Compound & Space group & Case & Method & Total spin magnetic moment of the cell [μB] & max. atomic spin moment m_s [μB] \\
\hline
Hf2Si3C5 & P3m1, No. 156 & Hf-site Y (site 1 of 2), site fraction 1/8 & GGA-PBEsol & 1.001 & 0.127 \\